compound; symmetry; method; remark; mean electron effective mass [electron masses]
CsIF; I4/mmm; WC; -; 0.89
tetragonal BaWO4; -; DFT-r2SCAN; doubtful; 1.72